DFT results

Cu$_6$PdPt$_5$ [P2/m]
functional: DFT (r2SCAN)
reflectivity for light of wavelength 450 nm: 54 %
reflectivity for light of wavelength 550 nm: 61 %
reflectivity for light of wavelength 633 nm: 67 %
reflectivity for light of wavelength 650 nm: 68 %

Au4InGaSn2 [Imma]
functional: DFT (r2SCAN)
reflectivity for light of wavelength 450 nm: 85 %
reflectivity for light of wavelength 550 nm: 83 %
reflectivity for light of wavelength 633 nm: 81 %
reflectivity for light of wavelength 650 nm: 80 %

Ba$_2$GePt [R3m]
functional: r2SCAN+rVV10
reflectivity for light of wavelength 450 nm: 33 %
reflectivity for light of wavelength 550 nm: 42 %
reflectivity for light of wavelength 633 nm: 57 %
reflectivity for light of wavelength 650 nm: 58 %

Zr6PdN [P-1]
functional: DFT (r2SCAN)
reflectivity for light of wavelength 450 nm: 53 %
reflectivity for light of wavelength 550 nm: 55 %
reflectivity for light of wavelength 633 nm: 55 %
reflectivity for light of wavelength 650 nm: 55 %

NiPd2Pt [P4/mmm]
functional: DFT (r2SCAN)
reflectivity for light of wavelength 450 nm: 66 %
reflectivity for light of wavelength 550 nm: 74 %
reflectivity for light of wavelength 633 nm: 74 %
reflectivity for light of wavelength 650 nm: 75 %

Sr2CaGaO [P4/mmm]
functional: r2SCAN+rVV10
reflectivity for light of wavelength 450 nm: 35 %
reflectivity for light of wavelength 550 nm: 37 %
reflectivity for light of wavelength 633 nm: 36 %
reflectivity for light of wavelength 650 nm: 36 %

CoHfPt$_2$ [I4/mmm]
functional: DFT (r2SCAN)
reflectivity for light of wavelength 450 nm: 51 %
reflectivity for light of wavelength 550 nm: 50 %
reflectivity for light of wavelength 633 nm: 51 %
reflectivity for light of wavelength 650 nm: 51 %

BaGa$_6$Rh [P4/mmm]
functional: DFT (r2SCAN)
reflectivity for light of wavelength 450 nm: 50 %
reflectivity for light of wavelength 550 nm: 56 %
reflectivity for light of wavelength 633 nm: 62 %
reflectivity for light of wavelength 650 nm: 63 %

Br$_4$CsTl$_2$ [Cmcm]
functional: r2SCAN+rVV10
reflectivity for light of wavelength 450 nm: 8 %
reflectivity for light of wavelength 550 nm: 16 %
reflectivity for light of wavelength 633 nm: 17 %
reflectivity for light of wavelength 650 nm: 16 %

BNU [Cmcm]
functional: DFT (r2SCAN)
reflectivity for light of wavelength 450 nm: 46 %
reflectivity for light of wavelength 550 nm: 48 %
reflectivity for light of wavelength 633 nm: 48 %
reflectivity for light of wavelength 650 nm: 48 %

ZnGa8 [I4/mmm]
functional: DFT (r2SCAN)
reflectivity for light of wavelength 450 nm: 90 %
reflectivity for light of wavelength 550 nm: 89 %
reflectivity for light of wavelength 633 nm: 90 %
reflectivity for light of wavelength 650 nm: 90 %

MnRh$_3$ [Pm$\bar{3}$m]
functional: DFT (r2SCAN)
reflectivity for light of wavelength 450 nm: 67 %
reflectivity for light of wavelength 550 nm: 71 %
reflectivity for light of wavelength 633 nm: 75 %
reflectivity for light of wavelength 650 nm: 75 %

ScCr2C2 [Fddd]
functional: DFT (r2SCAN)
reflectivity for light of wavelength 450 nm: 43 %
reflectivity for light of wavelength 550 nm: 45 %
reflectivity for light of wavelength 633 nm: 49 %
reflectivity for light of wavelength 650 nm: 50 %

Ir$_2$PdZr$_3$ [Cmmm]
functional: DFT (r2SCAN)
reflectivity for light of wavelength 450 nm: 38 %
reflectivity for light of wavelength 550 nm: 49 %
reflectivity for light of wavelength 633 nm: 61 %
reflectivity for light of wavelength 650 nm: 62 %

Ba$_2$IrPdZn$_6$ [Fm$\bar{3}$m]
functional: DFT (r2SCAN)
reflectivity for light of wavelength 450 nm: 44 %
reflectivity for light of wavelength 550 nm: 35 %
reflectivity for light of wavelength 633 nm: 36 %
reflectivity for light of wavelength 650 nm: 36 %

In$_3$IrK [Pm$\bar{3}$m]
functional: DFT (r2SCAN)
reflectivity for light of wavelength 450 nm: 48 %
reflectivity for light of wavelength 550 nm: 45 %
reflectivity for light of wavelength 633 nm: 44 %
reflectivity for light of wavelength 650 nm: 43 %

Ge$_5$La$_2$ [Cmmm]
functional: DFT (r2SCAN)
reflectivity for light of wavelength 450 nm: 53 %
reflectivity for light of wavelength 550 nm: 54 %
reflectivity for light of wavelength 633 nm: 55 %
reflectivity for light of wavelength 650 nm: 55 %

Ca$_2$Ga$_4$Pd$_3$Zn [P$\bar{4}$m2]
functional: DFT (r2SCAN)
reflectivity for light of wavelength 450 nm: 63 %
reflectivity for light of wavelength 550 nm: 67 %
reflectivity for light of wavelength 633 nm: 77 %
reflectivity for light of wavelength 650 nm: 78 %

AgAl$_2$Ga [P4/mmm]
functional: DFT (r2SCAN)
reflectivity for light of wavelength 450 nm: 86 %
reflectivity for light of wavelength 550 nm: 83 %
reflectivity for light of wavelength 633 nm: 84 %
reflectivity for light of wavelength 650 nm: 84 %

AlHf$_2$Pd$_9$ [P4/mmm]
functional: DFT (r2SCAN)
reflectivity for light of wavelength 450 nm: 63 %
reflectivity for light of wavelength 550 nm: 60 %
reflectivity for light of wavelength 633 nm: 60 %
reflectivity for light of wavelength 650 nm: 60 %

As$_2$LaNi$_2$Sc [P$\bar{3}$m1]
functional: DFT (r2SCAN)
reflectivity for light of wavelength 450 nm: 45 %
reflectivity for light of wavelength 550 nm: 48 %
reflectivity for light of wavelength 633 nm: 45 %
reflectivity for light of wavelength 650 nm: 45 %

AsCoPd [P4/nmm]
functional: DFT (r2SCAN)
reflectivity for light of wavelength 450 nm: 46 %
reflectivity for light of wavelength 550 nm: 49 %
reflectivity for light of wavelength 633 nm: 50 %
reflectivity for light of wavelength 650 nm: 51 %

B$_7$RuTa$_3$ [Cmcm]
functional: DFT (r2SCAN)
reflectivity for light of wavelength 450 nm: 56 %
reflectivity for light of wavelength 550 nm: 63 %
reflectivity for light of wavelength 633 nm: 64 %
reflectivity for light of wavelength 650 nm: 64 %

LaNiRh2B [P4/mmm]
functional: DFT (r2SCAN)
reflectivity for light of wavelength 450 nm: 48 %
reflectivity for light of wavelength 550 nm: 55 %
reflectivity for light of wavelength 633 nm: 58 %
reflectivity for light of wavelength 650 nm: 57 %

CuPt$_4$Sn [C2/m]
functional: DFT (r2SCAN)
reflectivity for light of wavelength 450 nm: 49 %
reflectivity for light of wavelength 550 nm: 58 %
reflectivity for light of wavelength 633 nm: 62 %
reflectivity for light of wavelength 650 nm: 63 %

YPt2GaGe [P4/nmm]
functional: DFT (r2SCAN)
reflectivity for light of wavelength 450 nm: 41 %
reflectivity for light of wavelength 550 nm: 57 %
reflectivity for light of wavelength 633 nm: 63 %
reflectivity for light of wavelength 650 nm: 63 %

AuCd$_2$LaPt [I4mm]
functional: DFT (r2SCAN)
reflectivity for light of wavelength 450 nm: 39 %
reflectivity for light of wavelength 550 nm: 55 %
reflectivity for light of wavelength 633 nm: 52 %
reflectivity for light of wavelength 650 nm: 55 %

BiSTi$_2$ [R3m]
functional: DFT (r2SCAN)
reflectivity for light of wavelength 450 nm: 49 %
reflectivity for light of wavelength 550 nm: 50 %
reflectivity for light of wavelength 633 nm: 58 %
reflectivity for light of wavelength 650 nm: 59 %

Dy$_5$Tl$_3$ [P6$_3$/mcm]
functional: DFT (r2SCAN)
reflectivity for light of wavelength 450 nm: 46 %
reflectivity for light of wavelength 550 nm: 55 %
reflectivity for light of wavelength 633 nm: 52 %
reflectivity for light of wavelength 650 nm: 51 %

Ga$_9$In$_2$Sn [P4/mmm]
functional: DFT (r2SCAN)
reflectivity for light of wavelength 450 nm: 91 %
reflectivity for light of wavelength 550 nm: 91 %
reflectivity for light of wavelength 633 nm: 90 %
reflectivity for light of wavelength 650 nm: 90 %

FeMn$_2$Rh$_3$ [P4/mmm]
functional: DFT (r2SCAN)
reflectivity for light of wavelength 450 nm: 55 %
reflectivity for light of wavelength 550 nm: 59 %
reflectivity for light of wavelength 633 nm: 56 %
reflectivity for light of wavelength 650 nm: 56 %

Pt$_6$SnZn [P4/mmm]
functional: DFT (r2SCAN)
reflectivity for light of wavelength 450 nm: 62 %
reflectivity for light of wavelength 550 nm: 65 %
reflectivity for light of wavelength 633 nm: 64 %
reflectivity for light of wavelength 650 nm: 63 %